When vanadium (V, which isn't a vacancy) on La's site in hexagonal La2O3 [P-3m1] (in its lowest form at each charge) is calculated with HSE (remark: not checked against measurements), the V_rel (q = +2, EF = VBM) is 6.0 Å3, the relaxation volume at charge +2, Fermi level at the bottom of the conduction band is 7.7 Å3, the slope of defect formation energy vs. (001) biaxial tensile strain, charge state +2, Fermi level at VBM is 173 meV/% and the linear coefficient of E_f(ε) for uniaxial stress in the [100] direction, ε > 0 in tension, charge state +2, εF at the VBM is 29 meV/%. We ran HSE on Si incorporated on the Ge sublattice in alpha-quartz germanium(IV) oxide [P3121, trigonal] (in its lowest form at each charge) (remark: not checked against measurements) and found that its relaxation volume in charge state 0 is -3.9 Å3, its dE_f/dε for biaxial strain in the (001) plane, tension positive, q = 0 is 7 meV/%, its rate of change of the formation energy with uniaxial-stress tensile strain along [100], q = 0, lowest value over orientations is -1 meV/% and its highest slope of formation energy vs. tensile strain among defect orientations, uniaxial stress along [100], charge 0 is 5 meV/%. When interstitial Ge in zinc-blende InP [F-43m] (in the lowest form on its migration path) is calculated with GGA-PBEsol (remark: the same calculation in r2SCAN missed its lab check), the V_rel (q = +2, EF = VBM) is 24.6 Å3 and the relaxation volume at charge +2, Fermi level at the bottom of the conduction band is 50.3 Å3. We ran GGA-PBEsol on a pair made of a single vacancy and a Si substitutional in hcp cobalt metal [P63/mmc, hexagonal] (in the lowest form on its migration path) (remark: a rival form or path lies close; the same calculation in RPBE missed its lab check) and found that its defect relaxation volume is -4.0 Å3. When a Be substitutional in fcc elemental rhodium is calculated with r²SCAN (remark: the same calculation in PBEsol missed its lab check), the defect relaxation volume is -3.7 Å3, the rate of change of formation energy with (111) in-plane biaxial tensile strain is 94 meV/% and the slope of defect formation energy vs. axial tensile strain, uniaxial stress in the [100] direction is 25 meV/%. We ran DD-r²SCAN on Fe incorporated on the Si sublattice in 4H-carborundum (in its lowest form at each charge) (remark: not checked against measurements) and found that its V_rel (q = -1, EF = VBM) is 4.8 Å3, its relaxation volume at charge -1, Fermi level at the bottom of the conduction band is 4.3 Å3, its slope of defect formation energy vs. (001) biaxial tensile strain, charge state -1, Fermi level at VBM is -95 meV/% and its linear coefficient of E_f(ε) for uniaxial stress in the [100] direction, ε > 0 in tension, charge state -1, εF at the VBM is -38 meV/%. We ran DD-r²SCAN on Ni incorporated on the Hf sublattice in monoclinic hafnium(IV) oxide (in its lowest form at each charge) (remark: the spin is unsure; not checked against measurements) and found that its V_rel (q = -1, EF = VBM) is -0.9 Å3 and its relaxation volume at charge -1, Fermi level at the bottom of the conduction band is -2.2 Å3. We ran r²SCAN on Sn incorporated on the Ni sublattice in nickel monoaluminide [Pm-3m, cubic] and found that its relaxation volume in a 216-site supercell is 15.3 Å3, its nearest defect atom–Al distance is 2.68 Å and its Bader charge of the Sn defect atom is -1.24 e. When a Ca substitutional in aluminium [Fm-3m, cubic] is calculated with r²SCAN, the relaxation volume in a 216-site supercell is 18.4 Å3 and the nearest defect atom–Al distance is 2.93 Å. We ran HSE on Al on N's site in wurtzite AlN [P63mc] (in its lowest form at each charge) (remark: not checked against measurements) and found that its relaxation volume in charge state 0 is 20.1 Å3, its dE_f/dε for biaxial strain in the (001) plane, tension positive, q = 0 is -301 meV/% and its slope of defect formation energy vs. axial tensile strain, uniaxial stress in the [100] direction, q = 0 is -107 meV/%. We ran RPBE on Cd incorporated on the Al sublattice in B2 ruthenium monoaluminide [Pm-3m, cubic] (remark: not checked against measurements) and found that its defect relaxation volume is 6.9 Å3, its rate of change of formation energy with (001) in-plane biaxial tensile strain is -89 meV/% and its slope of defect formation energy vs. axial tensile strain, uniaxial stress in the [100] direction is -30 meV/%. When the Mo vacancy at the coherent twin boundary on (112) in Mo [Im-3m] is calculated with r²SCAN, the relaxation volume far from the fault is -5.8 Å3. We ran r²SCAN on a pair made of the Ga vacancy and W incorporated on the In sublattice in indium gallium zinc oxide [P2/m, monoclinic] (with its cations ordered, in its lowest form at each charge) (remark: not checked against measurements) and found that its V_rel (q = +2, EF = VBM) is 1.9 Å3 and its relaxation volume at charge +2, Fermi level at the bottom of the conduction band is 8.2 Å3. We ran r²SCAN on the C interstitial in copper [Fm-3m, cubic] (most stable site, C next to 6 Cu) (remark: rough, from a coarse k-mesh) and found that its defect relaxation volume is 9.5 Å3. When a pair made of the O interstitial and the C interstitial in diamond cubic elemental silicon (in its lowest form at each charge) is calculated with DD-r²SCAN, the relaxation volume in charge state 0 is 15.2 Å3, the minimum dE_f/dε over defect orientations for biaxial tensile strain in the (001) plane, charge state 0 is -219 meV/%, the biaxial strain coefficient of the defect formation energy ((001) plane, tensile positive), highest value over all orientations, charge state 0 is 81 meV/%, the rate of change of the formation energy with uniaxial-stress tensile strain along [110], q = 0, lowest value over orientations is -163 meV/% and the highest slope of formation energy vs. tensile strain among defect orientations, uniaxial stress along [110], charge 0 is 64 meV/%. We ran HSEsol on a vacancy of C next to interstitial H in C [Fd-3m] (in its lowest form at each charge) and found that its V_rel (q = -1, EF = VBM) is 2.0 Å3, its relaxation volume at charge -1, Fermi level at the bottom of the conduction band is 1.1 Å3, its slope of defect formation energy vs. (001) biaxial tensile strain, charge state -1, Fermi level at VBM is -103 meV/%, its strain derivative of the defect formation energy for uniaxial stress along [110] (tensile strain positive), charge state -1, EF at the VBM, minimum over defect orientations is -82 meV/% and its upper limit over orientations of the formation energy vs. tensile strain slope, uniaxial stress along [110], charge -1, Fermi energy at the valence band edge is -20 meV/%. When the F interstitial in beta-gallium sesquioxide (in the lowest form on its migration path) is calculated with HSE (remark: not checked against measurements), the V_rel (q = -1, EF = VBM) is 10.0 Å3 and the relaxation volume at charge -1, Fermi level at the bottom of the conduction band is 2.5 Å3. When O incorporated on the N sublattice in cubic boron nitride (in its lowest form at each charge) is calculated with HSE (remark: not checked against measurements), the V_rel (q = -1, EF = VBM) is 4.6 Å3, the relaxation volume at charge -1, Fermi level at the bottom of the conduction band is 4.1 Å3, the lowest (most negative or least positive) strain derivative of the formation energy among defect orientations, (001) biaxial tension, charge state -1, Fermi level at the valence band maximum is -202 meV/%, the biaxial strain coefficient of the defect formation energy ((001) plane, tensile positive), highest value over all orientations, charge state -1, Fermi energy at the valence-band edge is -141 meV/%, the strain derivative of the defect formation energy for uniaxial stress along [110] (tensile strain positive), charge state -1, EF at the VBM, minimum over defect orientations is -139 meV/% and the upper limit over orientations of the formation energy vs. tensile strain slope, uniaxial stress along [110], charge -1, Fermi energy at the valence band edge is -4 meV/%. When the Pt interstitial in diamond-cubic germanium (in the lowest form on its migration path) is calculated with HSE (remark: the same calculation in r2SCAN missed its lab check), the relaxation volume in charge state 0 is 16.8 Å3. When a vacancy of O in wurtzite BeO [P63mc] (in its lowest form at each charge) is calculated with DD-r²SCAN (remark: not checked against measurements), the V_rel (q = +2, EF = VBM) is 5.4 Å3, the relaxation volume at charge +2, Fermi level at the bottom of the conduction band is 21.7 Å3, the slope of defect formation energy vs. (001) biaxial tensile strain, charge state +2, Fermi level at VBM is -53 meV/% and the linear coefficient of E_f(ε) for uniaxial stress in the [100] direction, ε > 0 in tension, charge state +2, εF at the VBM is -20 meV/%. We ran RPBE on Nb on Ti's site next to a vacancy of Ti in C54 TiSi2 [Fddd] (in the lowest form on its migration path) (remark: a rival form or path lies close; not checked against measurements) and found that its defect relaxation volume is -2.3 Å3. We ran r²SCAN on Ge incorporated on the Si sublattice in MnP-type nickel monosilicide (remark: not checked against measurements) and found that its defect relaxation volume is 2.8 Å3, its rate of change of formation energy with (001) in-plane biaxial tensile strain is -34 meV/% and its slope of defect formation energy vs. axial tensile strain, uniaxial stress in the [100] direction is -12 meV/%. When the H interstitial in zinc-blende Si0.5Ge0.5 (an ordered alloy, in its lowest form at each charge) is calculated with HSE (remark: not checked against measurements), the V_rel (q = +1, EF = VBM) is 10.8 Å3, the relaxation volume at charge +1, Fermi level at the bottom of the conduction band is 8.0 Å3, the slope of defect formation energy vs. (001) biaxial tensile strain, charge state +1, Fermi level at VBM is -74 meV/%, the strain derivative of the defect formation energy for uniaxial stress along [110] (tensile strain positive), charge state +1, EF at the VBM, minimum over defect orientations is -52 meV/% and the upper limit over orientations of the formation energy vs. tensile strain slope, uniaxial stress along [110], charge +1, Fermi energy at the valence band edge is -20 meV/%. We ran r²SCAN on the N interstitial in PtAl [P213, cubic] and found that its relaxation volume in a 216-site supercell is 11.9 Å3, its nearest defect atom–Al distance is 1.81 Å and its Bader charge of the N defect atom is -1.69 e. We ran RPBE on interstitial F in fcc Ir [Fm-3m] (in the lowest form on its migration path) (remark: the same calculation in PBEsol missed its lab check) and found that its defect relaxation volume is 15.2 Å3. When O incorporated on the F sublattice in fluorite calcium difluoride (in its lowest form at each charge) is calculated with r²SCAN (remark: a doubtful state; not checked against measurements), the V_rel (q = +1, EF = VBM) is 7.2 Å3, the relaxation volume at charge +1, Fermi level at the bottom of the conduction band is 18.0 Å3, the lowest (most negative or least positive) strain derivative of the formation energy among defect orientations, (001) biaxial tension, charge state +1, Fermi level at the valence band maximum is -114 meV/%, the biaxial strain coefficient of the defect formation energy ((001) plane, tensile positive), highest value over all orientations, charge state +1, Fermi energy at the valence-band edge is -30 meV/%, the strain derivative of the defect formation energy for uniaxial stress along [110] (tensile strain positive), charge state +1, EF at the VBM, minimum over defect orientations is -51 meV/% and the upper limit over orientations of the formation energy vs. tensile strain slope, uniaxial stress along [110], charge +1, Fermi energy at the valence band edge is -8 meV/%. We ran r²SCAN on an O self-interstitial in α-aluminum(III) oxide (in its lowest form at each charge) (remark: not checked against measurements) and found that its relaxation volume in charge state 0 is 7.7 Å3, its dE_f/dε for biaxial strain in the (001) plane, tension positive, q = 0 is -221 meV/%, its rate of change of the formation energy with uniaxial-stress tensile strain along [100], q = 0, lowest value over orientations is -99 meV/% and its highest slope of formation energy vs. tensile strain among defect orientations, uniaxial stress along [100], charge 0 is -37 meV/%. We ran r²SCAN on H migration by the interstitial mechanism in TiAl3 [I4/mmm] (at the highest saddle for diffusion within the (001) plane, H next to 2 Al and 1 Ti) (remark: rough, from a coarse k-mesh) and found that its defect relaxation volume is 2.1 Å3. We ran DD-r²SCAN on N on O's site next to interstitial H in bixbyite In2O3 [Ia-3] (in its lowest form at each charge) (remark: not checked against measurements) and found that its relaxation volume in charge state 0 is 3.4 Å3, its minimum dE_f/dε over defect orientations for biaxial tensile strain in the (001) plane, charge state 0 is -54 meV/%, its biaxial strain coefficient of the defect formation energy ((001) plane, tensile positive), highest value over all orientations, charge state 0 is -19 meV/%, its rate of change of the formation energy with uniaxial-stress tensile strain along [110], q = 0, lowest value over orientations is -20 meV/% and its highest slope of formation energy vs. tensile strain among defect orientations, uniaxial stress along [110], charge 0 is -1 meV/%. We ran r²SCAN on interstitial F next to interstitial H in monoclinic ZrO2 [P21/c] (in its lowest form at each charge) (remark: not checked against measurements) and found that its relaxation volume in charge state 0 is 5.1 Å3, its dE_f/dε for biaxial strain in the (001) plane, tension positive, q = 0 is 24 meV/% and its slope of defect formation energy vs. axial tensile strain, uniaxial stress in the [100] direction, q = 0 is 15 meV/%. We ran r²SCAN on interstitial F in CoSi [P213] (remark: it's magnetic in only some functionals) and found that its relaxation volume in a 216-site supercell is 16.1 Å3, its nearest defect atom–Si distance is 1.68 Å and its Bader charge of the F defect atom is -0.95 e. When a pair made of the H interstitial and the O vacancy in hafnium(IV) silicate [I41/amd, tetragonal] (in its lowest form at each charge) is calculated with HSE (remark: not checked against measurements), the V_rel (q = -1, EF = VBM) is -1.3 Å3, the relaxation volume at charge -1, Fermi level at the bottom of the conduction band is -5.3 Å3, the slope of defect formation energy vs. (001) biaxial tensile strain, charge state -1, Fermi level at VBM is 85 meV/%, the strain derivative of the defect formation energy for uniaxial stress along [100] (tensile strain positive), charge state -1, EF at the VBM, minimum over defect orientations is -14 meV/% and the upper limit over orientations of the formation energy vs. tensile strain slope, uniaxial stress along [100], charge -1, Fermi energy at the valence band edge is 95 meV/%.